DFT results

Si2=N• dangling bond near the Si₃N₄/polar GaN interfaces, 2.7 Å into the amorphous Si3N4 from interface 1, the Ga face, (0001), of GaN against Si3N4, total charge 0, reaction: N• + H2 → N-H + H by HSE (remark: one path at one site in one model; the bonds that change differ from those named; not checked against measurements) -> total-energy change from separated reactants to separated products -0.22 eV
Si DB with Si_2O backbonding near the interface of Hf₀.₅Zr₀.₅O₂/SiO₂/Si(001), 0.5 Å into the Si from interface 4, the lower (001) face of Si against SiO2, total charge 0, reaction: Si• + H2 → Si-H + H by HSE (remark: one path at one site in one model; this method missed its lab check) -> total-energy change from separated reactants to separated products 0.89 eV